Simulation summary

| formula | space group | functional | volume magnetization μ0M [T] |
|---|---|---|---|
| Rb4Ce3NpS8 | R-3m | r²SCAN+rVV10 | 0.17 |